Computed values

We ran HSE06 on hexagonal Ni<sub>2</sub>C (#194) and found that its calculated band-gap energy is 0.00 eV. We ran r2SCAN on M'-type GdTaO<sub>4</sub> and found that its calculated band-gap energy is 4.43 eV. We ran r2SCAN on monoclinic FeCoC (#10) (superlattice with 1/1 periodicity) and found that its magnetic moment per atom is 0.65 μB/atom. We ran HSE06 on orthorhombic AlInSe<sub>2</sub> (#47) (superlattice with 3/3 periodicity) and found that its formation energy from the elements is -0.55 eV per atom.